| crystal | space group | system | functional | remark | result |
|---|---|---|---|---|---|
| ZnO | - | Sn_Zn center, charge +1, spin 1/2, about C3v symmetry, nucleus: Zn with 4 O at 1.94 to 2.05 Å, 3.29 Å from the atom with the most spin, mean of 3 alike | HSE06 | probably depends on the cell's size; the isotropic part lacks core polarization | isotropic ⁶⁷Zn hyperfine coupling a 16.0 MHz; axial ⁶⁷Zn hyperfine coupling b (A∥ = a + 2b) 0.27 MHz |
| single-silanol-terminated (101) surface of α-cristobalite SiO2 with a hydroxyl density of 4.9 nm⁻² | - | etch step (*O)2SiF2 + H2(g) → (*O)SiHF2 + *OH (H2 breaking the Si-O back bond; once the site has reacted with 1 HF), 1.63 nm² cell | HSE06-D3(BJ)//r²SCAN+rVV10 | r2SCAN+rVV10 missed its lab check on barriers | activation barrier (from the adsorbed state) 2.31 eV; transition-state energy (relative to the separated reactants) 2.20 eV; reverse barrier 1.35 eV |
| Hf0.5Zr0.5O2 (Pca2₁) doped with Ti at 3.12% of the cation sublattice | - | stress-free, one quasi-random Zr16Hf15TiO64 cell, uniform polarization reversal with the polar and spacer layers swapping roles | HSE06 on r²SCAN+rVV10 geometries | not checked against measurements; may be too low, as this method's own top may lie elsewhere; another path to the same state is lower | switching barrier 40.0 meV per formula unit |
| Ni8Bi8SI | P4 | r2SCAN structure | LAK | - | ballistic conductance per area (across the (001) plane) 0.435 ×10¹⁵ S/m²; ballistic conductance per area (across the (100) plane) 0.135 ×10¹⁵ S/m²; ballistic conductance per area (across the (110) plane) 0.144 ×10¹⁵ S/m²; ballistic conductance per area (across the (101) plane) 0.405 ×10¹⁵ S/m²; ballistic conductance per area (across the (111) plane) 0.381 ×10¹⁵ S/m² |
| low-density amorphous InGaZnO4 (5.24 g/cm³) | - | mean spectrum of 8 random O atoms, defect-free, quenched sample 3, 1 eV broadening, energy scale calibrated to ZnO's measured peak | r²SCAN with a full core hole | such values missed their lab check; a learned potential made the glass | onset of the O K-edge absorption (where the cross-section reaches 0.25 Mb) 532.01 eV; centroid of the O K-edge absorption (over 528 to 548 eV) 538.48 eV; peak energy of the O K-edge absorption (1st of 2 peaks) 533.9 eV; peak energy of the O K-edge absorption (2nd of 2 peaks) 536.1 eV |
| adsorbed CH3C(CH2)C(CH3)CH3 on Ru(0001) | - | - | rev-vdW-DF2 | - | net Bader charge on the adsorbate -0.25 e; work function change on adsorption (one adsorbate per 1.02 nm²) -1.09 eV; highest harmonic wavenumber of the adsorbate 3080 cm-1 |
| D022 NbPd3 | I4/mmm, #139 | (111) top surface, current in that plane and perpendicular to [1-10], single crystal with fully diffuse surfaces | r²SCAN + a Boltzmann size-effect model | not checked against measurements; its bulk resistivity comes from a calculation that missed its lab check | square-wire resistivity at 295 K (5 nm wide) 65.8 μΩ cm; square-wire resistivity at 295 K (10 nm wide) 42.2 μΩ cm; square-wire resistivity at 295 K (20 nm wide) 30.0 μΩ cm |
| gas-phase reaction BiH3 → BiH2 + H | - | - | r²SCAN-D4//PBE0-D3(BJ) | not checked against measurements | bond dissociation enthalpy at 298 K 240.0 kJ/mol |
| monoclinic ZrO2 | P21/c | Ge on Zr's site next to interstitial O, charge 0, on the O site with 4 Zr at 2.15 to 2.27 Å, atom: Ge with 5 O at 1.82 to 1.93 Å, part of the defect | PBEsol ΔSCF on r²SCAN geometries | such values missed their lab check | core-level Ge 2p binding-energy shift (relative to Ge on Zr's site at charge 0) 0.01 eV |
| amorphous Ga-Zn oxide (Ga:Zn = 2:1) | - | Zn atom (neighbours O at 1.91, 1.93, 2.02 and 2.04 Å; nearest metal Ga at 3.05 Å; 4.2 Å from the defect) at an O vacancy holding one H (charge 0; as H on metal; the missing O was bonded to 3 Ga; nearest metals Ga at 1.5 Å, Ga at 2.0 Å, Ga at 2.7 Å, Zn at 2.8 Å and Zn at 3.4 Å) | LAK on r²SCAN geometries | not checked against measurements; a learned potential made the glass; the isotropic part lacks core polarization; this form is never the stable one in HSE06 | isotropic ⁶⁷Zn hyperfine coupling 17.3 MHz; principal ⁶⁷Zn hyperfine value (smallest in size) 16.6 MHz; principal ⁶⁷Zn hyperfine value (middle in size) 16.7 MHz; principal ⁶⁷Zn hyperfine value (largest in size) 18.7 MHz |
| pair of neutral Y and Bi atoms in vacuum | - | lowest electronic state found | scalar-relativistic r²SCAN | - | highest occupied orbital energy (2.4 Å apart) -4.40 eV; highest occupied orbital energy (2.6 Å apart) -4.12 eV |
| hydrolysis of the Si–N bond in the silicon nitride cluster model Si(NHSiH3)(OH)2-NHSiH3 by water in aqueous solution | - | 3 further explicit waters, in pure water, associative path | ωB97M-V/C-PCM//B3LYP-D4 | this method missed its lab check | Gibbs energy of the reactant complex relative to the separated reactants (25 °C) 13.4 kJ/mol; Gibbs energy of the first transition state relative to the separated reactants (Si-O forms and 2 H transfers, 25 °C) 98.6 kJ/mol; Gibbs energy of the first intermediate relative to the separated reactants (adduct, 25 °C) 97.7 kJ/mol; Gibbs energy of the second transition state relative to the separated reactants (H transfer, 25 °C) 98.2 kJ/mol; Gibbs energy of the second intermediate relative to the separated reactants (adduct, 25 °C) 29.8 kJ/mol; Gibbs energy of the product complex relative to the separated reactants (25 °C) -13.9 kJ/mol |
| Si(100)-(2×1), with one F on each dimer atom | - | etch step (*O)(*Si)(*SiF)SiF + HF(g) → (*O)(*SiF)SiF2 + *SiH (HF breaking the Si-Si back bond; O inserted in one of its back bonds), 1.18 nm² cell | transition-state theory on RPBE//r²SCAN+rVV10 | r2SCAN+rVV10 missed its lab check on barriers | log10 of the rate of crossing the barrier in s⁻¹ (from the gas at 1 Torr, per free site, 25 °C) -21.3; log10 of the rate of crossing the barrier in s⁻¹ (from the gas at 1 Torr, per free site, 250 °C) -10.9; log10 of the rate of crossing the barrier in s⁻¹ (from the gas at 1 Torr, per free site, 600 °C) -5.2 |
| dissociation of gaseous Co(C2H4)2 into Co(C2H4) and C2H4 | - | - | B2GP-PLYP-D3(BJ)//ωB97X-D3(BJ) | not checked against measurements; a ground state's spin is unsure | bond dissociation energy at 0 K 1.55 eV |
| amorphous HfO2 between W(110) electrodes with 6.2 more O per nm² | - | O atom (bonded to 2 W at 2.15 to 2.16 Å and 2 Hf at 2.21 to 2.35 Å; 1.6 Å into the amorphous HfO2 from the electrode's outer plane) in a stack | r2SCAN | one small model of the interface; the stack has a lower, rebuilt form | Bader charge of O (ground state) -1.30 e; gain of electrons on the atom with a core hole (in the bands within about 1 eV of the Fermi level) -0.02 |
| pristine RuAl (110) facet | - | O atom (bonded to H and C, and to Ru of the surface) of intact adsorbed HCOOH, coverage 1.00 per nm² | RPBE ΔSCF on r²SCAN+rVV10 geometries | not checked against measurements; at best metastable, as a reacted form is lower | core-level O 1s binding-energy shift (relative to O bonded to H and C in gaseous HCOOH, after adding the adsorbate-free surface's work function) -2.78 eV |